r²SCAN+rVV10 run on cubic U3Bi4 (I-43d) finished: largest spin moment within a sphere = 2.57 μB, mean spin splitting in the top 1 eV of filled states = 0.023 eV, mean spin splitting in the bottom 1 eV of empty states = 0.038 eV, largest spin polarisation of a current = 22 %, best other order less best altermagnet = 1.2 meV per magnetic atom [experiment: ordered moment = 1.96 μB (Th3P4 type, for U, U1-4 sites, net moment along [001])]